hybrid DFT (HSE06) gives N on Si's site in β-Si3N4 [P63/m] (net spin 0 μB at charge -3 and 1 μB at charge -4, in a metastable form at charge -3) (remark: a lower electronic state was found; one charge is never the lowest (negative U); the same atoms are lower as another defect; an unsure charge correction; such energies were too low in their lab check) a vertical electron photoionization energy of the defect in charge state -4 of 2.85 eV and an E_em for hole capture at q = -4 (vertical, if radiative) of 2.91 eV.
DFT (r2SCAN) predicts that substitutional P on the O site in monoclinic HfO2 [P2_1/c, monoclinic] (3-fold Hf-coordinated O site, mean distance 2.08 Å, total magnetic moment 1 μB for q = +6 and 0 μB for q = +5, metastable configuration for q = +5) (remark: it has rearranged away from the named sites; one charge is never the lowest (negative U); an unsure charge correction; the host also self-traps holes; such energies were too low in their lab check) has a vertical photoionisation energy for hole release from charge state +6 of 2.68 eV.
hybrid DFT (HSE06) gives substitutional Ga on the Al site in sapphire (Al2O3) (overall spin moment 0 μB when the defect charge is 0, 1 μB when it is -1) (remark: one charge is never the lowest (negative U); such energies were too low in their lab check) a vertical electron photoionization energy of the defect in charge state -1 of 2.33 eV and an E_em for hole capture at q = -1 (vertical, if radiative) of 5.79 eV.
DD-r²SCAN predicts that Na at an interstitial site in alpha-quartz SiO2 [P3_221, trigonal] (overall spin moment 0 μB when the defect charge is +1, 1 μB when it is 0) (remark: one charge is never the lowest (negative U); such values missed their lab check) has a vertical electron photoionization energy of the defect in charge state 0 of 4.96 eV and an E_em for hole capture at q = 0 (vertical, if radiative) of 5.62 eV.
DFT (r2SCAN) gives substitutional Pt on the Ga site in GaN (overall spin moment 3 μB when the defect charge is 0, 2 μB when it is -1) (remark: such energies were too low in their lab check) a vertical electron photoionization energy of the defect in charge state -1 of 1.10 eV and an E_em for hole capture at q = -1 (vertical, if radiative) of 1.26 eV.
DFT (r2SCAN) gives Rh on Zr's site in monoclinic ZrO2 [P21/c] (net spin 2 μB at charge +1 and 1 μB at charge 0) (remark: the host also self-traps holes; such energies were too low in their lab check) a vertical photoionisation energy for hole release from charge state +1 of 1.35 eV.
hybrid DFT (HSE06) gives a pair made of substitutional F on the C site and a Si-site vacancy in 4H-SiC (h site of Si, k site of C, net magnetization 1 μB in the -2 charge state and 0 μB in the -3 charge state, -3 charge state in a metastable structure) (remark: such energies were too low in their lab check) a vertical electron photoionization energy of the defect in charge state -3 of 0.66 eV and an E_em for hole capture at q = -3 (vertical, if radiative) of 2.48 eV.